formula & system & functional & remark & result \\
\hline
cubic SiGe(110) on monoclinic Pb₂O₃(100) & - & r²SCAN+rVV10 & - & separation work 2.21 J/m2; minimum atom–atom distance between film and substrate 1.60 angstrom; interfacial dipole energy 0.36 eV \\
Pm-3m LaCd(110) on P4mm PbTiO3(100) & - & r²SCAN+rVV10 with HSE06 band edges & this method failed a lab check: a barrier's change between two metals on one substrate & n-type barrier height 0.19 eV; p-type barrier height 2.67 eV \\
tetragonal ZnSnAs₂(110)/tetragonal CuGaTe₂(110) & - & r²SCAN+rVV10 with HSE06 band edges & not checked against measurements & valence-band offset (ZnSnAs₂ minus CuGaTe₂) -0.09 eV; conduction-band offset (ZnSnAs₂ minus CuGaTe₂) -0.65 eV \\
cubic LaPd₃(111) on hexagonal Si₃N₄(101̄0) & - & r²SCAN+rVV10 & this method failed a lab check: work of separation & separation work 2.35 J/m2 \\
chalcopyrite-type CuPN₂(101) on tetragonal Cu₂CdSiTe₄(001) & - & r²SCAN+rVV10 & - & separation work 1.27 J/m2; minimum atom–atom distance between film and substrate 1.93 angstrom; interfacial dipole energy 0.48 eV \\
P63/mmc C(0001) on I4/mmm In(101) & - & r²SCAN+rVV10 & - & separation work 0.35 J/m2; minimum atom–atom distance between film and substrate 3.62 angstrom; contact potential 0.23 eV \\
Ru(0001) coating on B-type pentoxide-type Nb₂O₅(110) & - & r²SCAN+rVV10 & this method failed a lab check: a work of adhesion's change between two substrates & ideal work of separation (W_sep) 1.50 J/m2; adhesion work (no more than twice the surface energy of the metal) 1.50 J/m2; equilibrium contact angle 122 degrees \\
cubic ZrN(100) on orthorhombic YF₃(010) & - & r²SCAN+rVV10 with HSE06 band edges & this method failed a lab check: a barrier's change between two metals on one substrate & n-type barrier height 1.88 eV; p-type barrier height 8.43 eV \\
P-3m1 CaI2(0001) on C2/c LaNbO4(010) & - & r²SCAN+rVV10 with HSE06 band edges & - & valence-band offset (CaI₂ minus LaNbO₄) 0.83 eV; conduction-band offset (CaI₂ minus LaNbO₄) -0.15 eV \\
junction between β-(In0.125Ga0.875)2O3 and β-(In0.25Ga0.75)2O3, pseudomorphic on β-(In0.25Ga0.75)2O3(001) & - & a dielectric-dependent hybrid+SOC & this method failed a lab check: barrier for holes & valence-band offset (β-(In0.125Ga0.875)2O3 minus β-(In0.25Ga0.75)2O3) -0.028 eV \\
Cd in place of Al or Ga at the interface of Al0.5Ga0.5As on GaAs(001) & 1.56×10¹⁴ per cm² & r2SCAN & - & dopant energy at the interface relative to that in bulk GaAs 0.01 eV; dopant energy at the interface relative to that in bulk Al₀.₅Ga₀.₅As -0.03 eV; E(dopant in Al₀.₅Ga₀.₅As) − E(dopant in GaAs) 0.04 eV \\
orthorhombic Sr₃GeO(100) on cubic ZrO₂(110) & - & r²SCAN+rVV10 & - & separation work 1.12 J/m2; minimum atom–atom distance between film and substrate 2.39 angstrom; interfacial dipole energy -0.42 eV \\